DFT results

[r2SCAN meta-GGA] YSc₂Mg₂ (space group I4/mmm): density = 2.96 g/cc, decomposition energy ΔEd (compound minus competing phases) = 22 meV/atom, atomization energy per atom = 3.16 eV per atom, D(EF) = 0.89 per eV per atom